BaSrLaTaO$_6$ (space group Cm) / WC / m$_e$*: 0.85 m0